DFT results

[DFT (r2SCAN)] Tutton salt Cs2Cu(SO4)2·6H2O: formation energy from the elements = -1.32 eV per atom
[r²SCAN+rVV10] CsGd2CuSeS3 [Cmcm]: formation energy from the elements = -1.88 eV per atom
[DFT (r2SCAN)] La2AuZn5 [Cmcm, orthorhombic]: formation energy from the elements = -0.49 eV per atom
[DFT (r2SCAN)] Sr2AgAu6Si [C2/m, monoclinic]: formation energy from the elements = -0.46 eV per atom